First-principles data

ZrTaSnSe₆ in P3m1 by rVV10 → density of electronic states g(E) within roughly 0.2 eV on either side of the Fermi level 0.323 states/eV per atom
NiCoO₂ in R3̄m by SCAN → density of electronic states g(E) within roughly 0.2 eV on either side of the Fermi level 0.189 states/eV per atom, avg. Fermi velocity v_F 4.352 10⁵ m/s
LaLiZn₂Al in Imm2, on the lattice of LaPdZn2Al by r2SCAN meta-GGA → density of electronic states g(E) within roughly 0.2 eV on either side of the Fermi level 0.799 states/eV per atom, orientationally averaged unscreened plasma frequency 4.708 eV, orientationally averaged ρλ figure of merit 11.21 10⁻¹⁶ Ω m²
VTl₂F₄ in I4/mmm, +0.8% biaxial strain in the (001) plane by r2SCAN meta-GGA → density of electronic states g(E) within roughly 0.2 eV on either side of the Fermi level 0.170 states/eV per atom, degree of spin polarisation around E_F 87.34 %, maximum atom-resolved spin moment 2.376 μ_B, energy difference ΔE with respect to the unstrained lattice 0.605 meV per atom, mean in-plane stress σ_∥ (positive = tensile) 0.810 GPa
AgInAu in Ima2 by DFT (PBEsol) → density of electronic states g(E) within roughly 0.2 eV on either side of the Fermi level 0.270 states/eV per atom, orientationally averaged unscreened plasma frequency 6.466 eV, orientationally averaged ρλ figure of merit 12.62 10⁻¹⁶ Ω m²
LaSc₂Ga₃ in P4/mmm by vdW-DF-cx → density of electronic states g(E) within roughly 0.2 eV on either side of the Fermi level 0.501 states/eV per atom
WGeSi in I4mm by TPSS → density of electronic states g(E) within roughly 0.2 eV on either side of the Fermi level 0.151 states/eV per atom, avg. Fermi velocity v_F 5.141 10⁵ m/s
Ag₄Sn in C2/m by SCAN → density of electronic states g(E) within roughly 0.2 eV on either side of the Fermi level 0.254 states/eV per atom
zinc-blende MnTe by DFT-LDA → density of electronic states g(E) within roughly 0.2 eV on either side of the Fermi level 0.727 states/eV per atom, avg. Fermi velocity v_F 1.661 10⁵ m/s, degree of spin polarisation around E_F -62.70 %, maximum atom-resolved spin moment 4.378 μ_B; vs experiment: MnTe (NiAs type, P63/mmc): ordered moment = 5 μB (for Mn)
Sr4Pt in P2/m, on the lattice of Ba4Pt by r2SCAN meta-GGA → density of electronic states g(E) within roughly 0.2 eV on either side of the Fermi level 0.771 states/eV per atom
Yb₂ScInO in P4/mmm by r2SCAN meta-GGA → density of electronic states g(E) within roughly 0.2 eV on either side of the Fermi level 3.612 states/eV per atom
TiSe3 in Cmcm by MVS → density of electronic states g(E) within roughly 0.2 eV on either side of the Fermi level 0.077 states/eV per atom
MoW3 in Immm, +2% biaxial strain in the (010) plane, other dimensions held by DFT (PBEsol) → density of electronic states g(E) within roughly 0.2 eV on either side of the Fermi level 0.500 states/eV per atom, avg. Fermi velocity v_F 7.038 10⁵ m/s, energy difference ΔE with respect to the unstrained lattice 26.37 meV per atom, mean in-plane stress σ_∥ (positive = tensile) 12.93 GPa
Mo₃In in Cmmm by HSE06 hybrid DFT → density of electronic states g(E) within roughly 0.2 eV on either side of the Fermi level 0.495 states/eV per atom, avg. Fermi velocity v_F 5.724 10⁵ m/s
Ag3InSnBi in R3 by DFT-LDA (remark: doubtful) → density of electronic states g(E) within roughly 0.2 eV on either side of the Fermi level 0.311 states/eV per atom
TaNi in P4/nmm by DFT-LDA → density of electronic states g(E) within roughly 0.2 eV on either side of the Fermi level 0.567 states/eV per atom, avg. Fermi velocity v_F 4.388 10⁵ m/s
Mg₃GeN in Pm3̄m by HSE06 hybrid DFT → density of electronic states g(E) within roughly 0.2 eV on either side of the Fermi level 0.486 states/eV per atom
In2GaAs2Sb in P3m1 by DFT-LDA → density of electronic states g(E) within roughly 0.2 eV on either side of the Fermi level 0.067 states/eV per atom
NbMo2C2N in Amm2 by WC → density of electronic states g(E) within roughly 0.2 eV on either side of the Fermi level 0.197 states/eV per atom
ScZr₃N₄ in Pm3̄m by PBEsol+SOC → density of electronic states g(E) within roughly 0.2 eV on either side of the Fermi level 0.291 states/eV per atom
CoPdAgIn in Pmmm, on the lattice of PtPdAgIn by WC → density of electronic states g(E) within roughly 0.2 eV on either side of the Fermi level 0.979 states/eV per atom, avg. Fermi velocity v_F 1.869 10⁵ m/s, degree of spin polarisation around E_F -67.21 %, maximum atom-resolved spin moment 1.434 μ_B
AgCu in P4/nmm by r2SCAN meta-GGA → density of electronic states g(E) within roughly 0.2 eV on either side of the Fermi level 0.271 states/eV per atom, avg. Fermi velocity v_F 11.25 10⁵ m/s, orientationally averaged unscreened plasma frequency 8.775 eV, intraband plasma frequency ω_p (E ∥ ab) 8.991 eV, c-axis Drude plasma frequency 8.326 eV, orientationally averaged ρλ figure of merit 7.979 10⁻¹⁶ Ω m²
GaAl₃N₃As in P3m1, -1.6% biaxial strain in the (0001) plane by HSE06 hybrid DFT → density of electronic states g(E) within roughly 0.2 eV on either side of the Fermi level 0.083 states/eV per atom, mean in-plane stress σ_∥ (positive = tensile) -5.113 GPa
Li₃Tl in Fm3̄m, at 3 GPa by DFT (PBEsol) → density of electronic states g(E) within roughly 0.2 eV on either side of the Fermi level 0.357 states/eV per atom, avg. Fermi velocity v_F 8.987 10⁵ m/s